Calculations on an adsorbed Ir monomer at a type-B step (triangular microfacet) on Hf(0001) with RPBE (remark: the same calculation in r2SCAN+rVV10 missed its lab check on barriers; the adatom is metastable, as it's lower once it enters or rearranges the surface) yield a hop barrier on the terrace at the top of the step of 0.323 eV, an activation energy for adatom hopping along the foot of the step of 0.227 eV and an ES barrier for descent by exchange, E_saddle(step) − E_saddle(terrace) of 0.245 eV. Calculations on the etch step *GaF + *N + HF(g) + H2O(g) → *GaF-F + *N-H + H2O(g), where F is shared with Ga (HF splitting its H-F bond over GaF and N, with H2O as the proton's relay) on GaN(0001) with 75 % F coverage relative to top-layer Ga (N site, starting N-Ga bonds (Å): 1.95, 1.97, 1.98, 1.99, cell 1.05 nm²) with ωB97M-V//r2SCAN+rVV10 (remark: not checked against measurements; other bonds change too; the polar slab has an unscreened field) yield a total binding energy of the two co-adsorbed molecules before reaction (negative if bound) of -3.13 eV. Calculations on the gas-phase dissociative electron attachment e⁻ + Mg(NMe2)2 → Mg(NMe2)⁻ + NMe2 with CCSD(T)//ωB97X-D3(BJ) (remark: not checked against measurements) yield a thermodynamic threshold energy at 0 K of 1.75 eV. Calculations on gaseous Mo(PhEt)2 (name: bis(ethylbenzene)molybdenum) with binary-encounter-Bethe (BEB) theory on Hartree-Fock orbitals with an ωB97M-V threshold (remark: not checked against measurements) yield a total electron-impact ionization cross section at 8 eV of 2.51 Å², a total electron-impact ionization cross section at 10 eV of 4.56 Å², a total electron-impact ionization cross section at 12 eV of 7.12 Å² and a total electron-impact ionization cross section at 15 eV of 11.5 Å².